Computed values

With HSE06 hybrid DFT, we obtain for AsGa$_2$Mg$_4$N$_8$P in Pm, #6 (remark: doubtful: it includes the strain energy of another functional's geometry) an energy relative to the composition-weighted average of Mg$_2$GaPN$_4$ and Mg$_2$GaAsN$_4$ in their Pmn21 forms of 5.183 meV atom⁻¹.